DFT results

Compound, Symmetry, Theory, Result
ThRa3S7, Imm2, r2SCAN+rVV10, 6d-projected electron count per Th site in the occupied bands 2.3; 5f-projected electron count per Th site in the occupied bands 0.7; VBM-referenced center of mass of the occupied Th 5f partial DOS -1.09 eV; 3p-projected electron count per S site in the occupied bands 4.8; VBM-referenced center of mass of the occupied S 3p partial DOS -1.84 eV
C10H9BrN4OS, P-1, r2SCAN+rVV10, 2p-projected electron count per C site in the occupied bands 2.6; VBM-referenced center of mass of the occupied C 2p partial DOS -5.44 eV; 1s-projected electron count per H site in the occupied bands 0.6; VBM-referenced center of mass of the occupied H 1s partial DOS -6.35 eV; 2p-projected electron count per O site in the occupied bands 4.6; VBM-referenced center of mass of the occupied O 2p partial DOS -5.03 eV
Rb7O2BrCl2, Imm2, r2SCAN+rVV10, 4p-projected electron count per Rb site in the occupied bands 6.0; VBM-referenced center of mass of the occupied Rb 4p partial DOS -11.52 eV; 2p-projected electron count per O site in the occupied bands 5.4; VBM-referenced center of mass of the occupied O 2p partial DOS -0.33 eV; 4p-projected electron count per Br site in the occupied bands 5.8; VBM-referenced center of mass of the occupied Br 4p partial DOS -4.11 eV
CrLi2F6, P2_1/c, r2SCAN+U, 3d-projected electron count per Cr site in the occupied bands 3.6; VBM-referenced center of mass of the occupied Cr 3d partial DOS -3.29 eV; 2p-projected electron count per F site in the occupied bands 5.6; VBM-referenced center of mass of the occupied F 2p partial DOS -3.02 eV
Pt4PdCa2Sb3, P-4m2, r²SCAN, 4d-projected electron count per Pd site in the occupied bands 9.4; centroid of the occupied Pd 4d PDOS (EF = 0) -2.46 eV; 5d-projected electron count per Pt site in the occupied bands 9.2; centroid of the occupied Pt 5d PDOS (EF = 0) -3.55 eV; 5s-projected electron count per Sb site in the occupied bands 1.6; centroid of the occupied Sb 5s PDOS (EF = 0) -10.34 eV
HfNb3S6, P6322, r²SCAN, 5d-projected electron count per Hf site in the occupied bands 2.9; 4d-projected electron count per Nb site in the occupied bands 4.2; centroid of the occupied Nb 4d PDOS (EF = 0) -3.99 eV; 3p-projected electron count per S site in the occupied bands 4.4; centroid of the occupied S 3p PDOS (EF = 0) -5.09 eV
NiAg2F4, Pbam, r2SCAN+U, 4d-projected electron count per Ag site in the occupied bands 9.9; VBM-referenced center of mass of the occupied Ag 4d partial DOS -1.12 eV; 3d-projected electron count per Ni site in the occupied bands 8.2; VBM-referenced center of mass of the occupied Ni 3d partial DOS -2.50 eV; 2p-projected electron count per F site in the occupied bands 5.7; VBM-referenced center of mass of the occupied F 2p partial DOS -3.95 eV
Na2AgSbCl8, P2/m, r2SCAN+rVV10, 4d-projected electron count per Ag site in the occupied bands 9.8; VBM-referenced center of mass of the occupied Ag 4d partial DOS -2.00 eV; 5s-projected electron count per Sb site in the occupied bands 0.9; VBM-referenced center of mass of the occupied Sb 5s partial DOS -10.06 eV; 5p-projected electron count per Sb site in the occupied bands 2.1; 3p-projected electron count per Cl site in the occupied bands 5.5
Tm3Ir, Pnma, r²SCAN, 5d-projected electron count per Tm site in the occupied bands 2.0; centroid of the occupied Tm 5d PDOS (EF = 0) -2.01 eV; 5d-projected electron count per Ir site in the occupied bands 8.1; centroid of the occupied Ir 5d PDOS (EF = 0) -3.04 eV
PtZnAl4, I41/amd, r²SCAN, 5d-projected electron count per Pt site in the occupied bands 9.0; centroid of the occupied Pt 5d PDOS (EF = 0) -4.63 eV; 3d-projected electron count per Zn site in the occupied bands 9.9; centroid of the occupied Zn 3d PDOS (EF = 0) -8.03 eV; 3p-projected electron count per Al site in the occupied bands 2.2; centroid of the occupied Al 3p PDOS (EF = 0) -3.71 eV
Sn3In13, Amm2, r²SCAN, 5p-projected electron count per Sn site in the occupied bands 2.3; centroid of the occupied Sn 5p PDOS (EF = 0) -2.94 eV
KAsP2O8, R-3, r²SCAN, 3p-projected electron count per K site in the occupied bands 6.0; VBM-referenced center of mass of the occupied K 3p partial DOS -10.38 eV; 4s-projected electron count per As site in the occupied bands 0.6; VBM-referenced center of mass of the occupied As 4s partial DOS -11.60 eV; 4p-projected electron count per As site in the occupied bands 1.2; VBM-referenced center of mass of the occupied As 4p partial DOS -7.85 eV